{"compound": "intermetallic Ti₂TaAg₃Al₆", "space_group": "I4mm, tetragonal", "system": "neutral Ta on the Ag site (next to 6 Ag, 2 Al and 4 Ti), 48-atom cell", "method": "r2SCAN", "density of states within about 0.4 eV of the Fermi level [states/eV per atom]": 0.619}
{"compound": "calcium yttrium silver sulfide CaYAgS₃", "space_group": "P2₁/m, monoclinic", "method": "r2SCAN", "lattice constant a [Å]": 7.400, "lattice constant b [Å]": 3.938, "lattice constant c [Å]": 9.514}
{"compound": "Co₇NiSiGe₃", "space_group": "Pm, monoclinic", "system": "Al atom occupying a Ge lattice site (site 3 of 3), 1 in 6", "method": "PBEsol", "substitution energy [eV]": -0.22}
{"compound": "BaZnTe2O7", "space_group": "Ama2", "system": "I substituting for Te (6-fold site), 1 in 8", "method": "HSE06", "calculated widest gap near the Fermi level [eV]": 1.825, "calculated gap between filled and empty levels [eV]": 1.318, "net spin moment of the cell [μB]": 1, "largest spin moment on one atom [μB]": 0.175}
{"compound": "yttrium scandium gallium nitride Y₂ScGaN", "space_group": "P4/mmm, tetragonal", "method": "HSE06", "density of states within about 0.4 eV of the Fermi level [states/eV per atom]": 0.388}
{"compound": "sodium lead sulfide Na₂Pb₂S₃", "space_group": "P1̄, triclinic", "system": "Sb atom occupying a Pb lattice site, 1 in 10", "method": "r2SCAN", "lattice constant a [Å]": 4.304, "lattice constant b [Å]": 7.016, "lattice constant c [Å]": 7.323, "mean distance from the doped site to its 5 nearest neighbours [Å]": 2.872, "change in volume per atom [%]": -0.896}
{"compound": "MnS₆F₂", "space_group": "C2/m, monoclinic", "system": "two-dimensional (2D) nanosheet, 2 layers", "method": "HSE12s", "remark": "not the ground state", "largest spin moment on one atom [μB]": 4.485}
{"compound": "intermetallic Co₂Pt₃Ni₂", "space_group": "R3m, rhombohedral", "system": "Au atom occupying a Pt lattice site (next to 3 Ni and 9 Pt), 16.7% Au", "method": "PBEsol", "lattice constant a [Å]": 2.657, "lattice constant c [Å]": 44.31, "mean distance from the doped site to its 12 nearest neighbours [Å]": 2.736, "change in volume per atom [%]": 1.092}
{"compound": "intermetallic Co₄NiAl₃", "space_group": "R3m, rhombohedral", "system": "(112̄0) face, 3.9 Å film", "method": "EAM (force field)", "surface energy [J/m²]": 2.88}
{"compound": "TiNiAl2", "space_group": "P4/mmm", "system": "(110) surface, 10.0 Å film", "method": "LDA", "remark": "doubtful: it includes the strain energy of another functional's geometry", "surface energy [J/m²]": 2.02}
{"compound": "Pd3Sn2S2", "space_group": "I213", "system": "Sb substituting for Sn, 1 in 8", "method": "r2SCAN", "remark": "doubtful: the cells may differ in a second way, such as a distortion that only some of them made, so their differences needn't come from the stated change", "lattice constant a [Å]": 8.262, "mean distance from the doped site to its 3 nearest neighbours [Å]": 2.718, "change in volume per atom [%]": 1.351}
{"compound": "intermetallic ZrAu₂Al", "space_group": "Fm3̄m, cubic", "system": "(110) face, 9.3 Å film", "method": "optPBE-vdW", "work function [eV]": 4.69}
{"compound": "In₂Ga₂BAs₅", "space_group": "Cm, monoclinic", "system": "Te atom occupying an As lattice site (site 2 of 5), 1 in 15", "method": "PET-MAD-S 1.6 (machine-learned potential)", "substitution energy [eV]": 0.41}
{"compound": "Mg₂STe", "space_group": "I4̄2d, tetragonal", "method": "PBEsol", "calculated widest gap near the Fermi level [eV]": 2.389, "calculated gap between filled and empty levels [eV]": 2.389}
{"compound": "AgBi₂SbTe₄", "space_group": "I4/mmm, tetragonal", "method": "r2SCAN", "remark": "doubtful: the cell and its end members may not have kept one structure", "energy of mixing from AgSb3Te4 and AgBi3Te4 in the I4/mmm structure [meV/atom]": 6.979}
{"compound": "magnesium cobalt copper oxide Mg₂CoCu₃O₆", "space_group": "Pm, monoclinic", "method": "HSE06", "net moment [μB per atom]": 0.50}